[HISS] CaScSn6 (P4/mmm), Hf substituting for Sc, 1 in 4: density of states within about 0.4 eV of the Fermi level = 0.375 states/eV per atom
[rev-vdW-DF2] La2Pd3AuP4 (P-4m2): density of states within about 0.4 eV of the Fermi level = 0.354 states/eV per atom
[v2-sregTM] Pt2AgS4 (I41/amd): density of states within about 0.4 eV of the Fermi level = 0.540 states/eV per atom
[HSE] NbMoCo2Si2 (Pmn21): density of states within about 0.4 eV of the Fermi level = 0.334 states/eV per atom, energy of mixing from NbCoSi and MoCoSi in the Pnma structure = -9.433 meV/atom
[r²SCAN] Sc3Co2In4 (P-6), Rh substitutional on Co (Rh_Co) (6-fold site), on 1 of 6 sublattice sites: density of states within about 0.4 eV of the Fermi level = 0.473 states/eV per atom, spin polarisation near the Fermi level = -9.24 %, net spin moment of the cell = 1.662 μB, largest spin moment on one atom = 1.088 μB
[LDA] Pd4Cu3Sn2 (C2/m): density of states within about 0.4 eV of the Fermi level = 0.322 states/eV per atom
[WC] Ir7Cu (Fm-3m), Au substitutional on Cu (Au_Cu), on 1 of 4 sublattice sites: density of states within about 0.4 eV of the Fermi level = 1.193 states/eV per atom
[GGA-PBEsol] SrCaPd4In2 (P-6m2): density of states within about 0.4 eV of the Fermi level = 0.461 states/eV per atom